Simulation summary

crystal  space group  method  remark  result
Mg₂ZrTiO₆  P4/mmm  SevenNet-0 (machine-learned potential)  without LO-TO splitting  top optical phonon 849 cm⁻¹
Ca₃Sn₂O₇  I4/mmm  PET-MAD-S 1.6 (machine-learned potential)  -  bulk modulus 145 GPa
Ca₄Cu₃Zn  Pmm2  AM05  -  density of states within about 0.2 eV of the Fermi level 0.591 states/eV per atom
NaAc₂FeS₆  Fm3̄m  HISS  -  net moment 0.31 μB per atom